Simulation summary

| Compound | System | Method | Largest C-Fe-F angle [degrees] |
|---|---|---|---|
| gaseous FeF(CO)4 | name: tetracarbonylfluoroiron | ωB97X-D3(BJ) | 161 |